Q: What does r²SCAN give for trigonal SnGe₂ in P3m1, trigonal (remark: doubtful: it includes the strain energy of another functional's geometry)?
A: The formation enthalpy is 0.05 eV per atom.

Q: What does DFT-LDA give for monoclinic AlInGa₂O₆ in Cm, monoclinic (remark: doubtful: it includes the strain energy of another functional's geometry)?
A: The formation enthalpy is -2.29 eV per atom.

Q: What does PBE+D3(BJ) give for monoclinic MoSeTe in P2₁/m, monoclinic?
A: The formation enthalpy is -0.39 eV per atom.

Q: What does GGA-PBEsol give for NiFe in R-3m?
A: The formation enthalpy is 0.01 eV per atom.

Q: What does optB88-vdW give for monoclinic Li₂TaNbO₆ in C2, monoclinic?
A: The formation enthalpy is -2.87 eV per atom.

Task: estimate the PW91 result for KScHf2O6 in Pmm2.
Answer: formation enthalpy -3.10 eV per atom

Task: estimate the DFT-LDA result for Sc3Al2N5 in C2/m (remark: doubtful: it includes the strain energy of another functional's geometry).
Answer: formation enthalpy -2.01 eV per atom

Task: estimate the PET-MAD-S 1.6 (machine-learned potential) result for tetragonal ordered Sc₀.₆In₀.₄N in I4/mmm, tetragonal.
Answer: formation enthalpy -1.29 eV per atom